r²SCAN+rVV10 with HSE06 band edges predicts that an InSe(0001) [P-6m2]/tetragonal BaTiO3(100) junction has a VBO (InSe − BaTiO3) of 1.59 eV and a CBO (InSe − BaTiO3) of -0.589 eV. r²SCAN+rVV10 with HSE06 band edges predicts that cubic CaO(100) contacted by hexagonal Pd2Ge(10-11) (remark: this method failed a lab check: a barrier's change between two metals on one substrate) has an electron Schottky barrier of 3.06 eV and a hole Schottky barrier of 2.25 eV. r²SCAN+rVV10 gives I4/mcm Ta2B(001) on Fm-3m Au(100) a W_sep of 4.38 J/m^2, a shortest film–substrate distance of 2.74 Å and a Φ(Ta2B) − Φ(Au) of -0.157 eV. r²SCAN+rVV10 with HSE06 band edges predicts that a trigonal SnS2(0001)/cubic ZnSe2(110) junction has a VBO (SnS2 − ZnSe2) of -1.70 eV and a CBO (SnS2 − ZnSe2) of -1.07 eV. r²SCAN+rVV10 predicts that cubic Tl2PtCl6(110) on an orthorhombic KO(010) substrate has a W_sep of 0.404 J/m^2, a shortest film–substrate distance of 2.83 Å and an interface dipole barrier of 2.93 eV. r²SCAN+rVV10 with HSE06 band edges predicts that Pnma LaAsTe(001) on P4mm BaTiO3(100) has a VBO (LaAsTe − BaTiO3) of 3.17 eV and a CBO (LaAsTe − BaTiO3) of 0.339 eV. r²SCAN+rVV10 predicts that I-42m V3S(110) on Fm-3m TaN(100) has a W_sep of 3.77 J/m^2, a shortest film–substrate distance of 2.01 Å and a Φ(V3S) − Φ(TaN) of 0.516 eV. r²SCAN+rVV10 with HSE06 band edges predicts that hexagonal MoS2(0001) contacted by hexagonal Sm(0001) (remark: this method failed a lab check: a barrier's change between two metals on one substrate; 4f levels left out) has an electron Schottky barrier of 0.524 eV and a hole Schottky barrier of 0.922 eV.